We ran time-dependent LDA on TaMoBC (Cmcm) and found that its main EELS peak energy (TDDFT) is 26.0 eV.
We ran DFT (PBEsol) on ReBe2 (Fd-3m) and found that its phonon-limited electrical resistivity at room temperature in the lowest-resistivity direction is 11.70 micro-ohm cm, its maximum-to-minimum directional resistivity ratio is 1.00, its ρ$_{ph}$(77 K) from Ziman's resistivity formula is 1.43 micro-ohm cm, its temperature coefficient of resistivity (TCR) due to electron-phonon scattering at room temperature is 0.40 % per K, its Drude scattering time τ at room temperature is 10.1 fs and its plasma frequency (PBEsol) is 6.42 eV.
When WTeBr4 (I4) is calculated with r2SCAN+D4, the net magnetization is 0.0 μ_B/atom.
We ran r2SCAN+rVV10 on YScCCl2 (R3m) and found that its calculated bandgap energy is 1.2 eV.